Crystal & Space group & System & Theory & avg. surface energy γ_s [J/m2] & Average tensile surface stress (τ_11 + τ_22)/2 [N/m] \\
\hline
Sr8Cu3In4N5(001) surface & Immm & top layer half a layer of Sr, then In and, on the other side, top layer half a layer of Sr, then CuN2 & r²SCAN & 0.86 & 0.4 \\